When a neutral silicon vacancy (12-fold site) in Mn₆B₂Si [Immm] (36-atom cell, from the pure elements) is calculated with DFT (r2SCAN) (remark: doubtful: the cells may be in different spin or electronic states, so their differences needn't come from the stated change), the defect formation energy is -0.62 eV.
When Ba₅Se₂S₂Te [Immm] is calculated with DFT (r2SCAN), the formation energy referenced to the Immm phases of Ba₅Se₄Te and Ba₅S₄Te is 8.969 meV atom⁻¹.
When a neutral lanthanum vacancy in SrLaTi₂O₆ [I-42m] (40-atom cell) is calculated with DFT (r2SCAN), the mean outward NN displacement Δr around the defect is 0.122 Å and the maximum displacement of a host atom from its unrelaxed position is 0.237 Å.
When a neutral Se-on-Pb antisite (site 1 of 2) in Pb6Se5Te [C2/m] (36-atom cell, from the pure elements) is calculated with LAK (remark: doubtful: it includes the strain energy of another functional's geometry), the defect formation energy is 2.35 eV.
When palladium at the nickel position in SrNi₂Al₉ [P6/mmm] (1 in 12) is calculated with r²SCAN+rVV10, the DOS near E_F (about ±0.4 eV) is 0.325 states/eV per atom.
We ran HSEsol on neutral zinc on the palladium site (site 2 of 2) in ZrPd₆Zn [P4/mmm] (32-atom cell) and found that its DOS near E_F (about ±0.4 eV) is 0.269 states/eV per atom.
We ran EAM (force field) on Pt8Ag [P-31m] and found that its mean atomic volume is 15.0 Å³ per atom.
We ran SCAN+rVV10 on Al₂InGaSe₂S₂ [Cm] and found that its electron effective mass m* is 0.59 m_e.
We ran vdW-DF on a (110) surface slab of CaLaCuGa (about 10 Å thick, with Mg for the outermost Ca) and found that its workfunction is 2.85 eV.
We ran LAK on neutral cobalt on the zirconium site in ZrCo₅ [F-43m] (24-atom cell, Co-rich) (remark: doubtful: it includes the strain energy of another functional's geometry) and found that its defect formation energy is 0.47 eV.
We ran DFT-PBEsol on WMoCr [P3m1] and found that its DOS near E_F (about ±0.2 eV) is 0.601 states/eV per atom, its G_VRH is 130.3 GPa, its Young's modulus E in the Hill approximation is 340.2 GPa, its elastic modulus C11 is 456.6 GPa, its elastic modulus C12 is 200.7 GPa and its elastic modulus C13 is 214.8 GPa.
We ran PBEsol+DMFT on ZrCoHg [P-62m] and found that its largest long-lived d-shell local moment in the paramagnetic state is 0.373 μ_B, its largest instantaneous d-shell moment m_inst is 1.454 μ_B and its effective mass enhancement is 1.350.
We ran DFT (r2SCAN) on ZrCo₄P₂ [P4₂/mnm] (remark: doubtful) and found that its mean atomic volume is 12.0 Å³ per atom.
When a neutral native tin interstitial in Ag₁₂InSn₃ [P4/mmm] (32-atom cell) is calculated with DFT (LDA), the DOS near E_F (about ±0.4 eV) is 0.316 states/eV per atom.
We ran DFT (r2SCAN) on CoAl₃ [P-3m1] and found that its lattice constant a is 2.790 Å and its cell length c is 8.285 Å.
When LaScIn(001) [P4/nmm] (7.8 Å film) is calculated with PBEsol+SOC, the workfunction is 2.70 eV.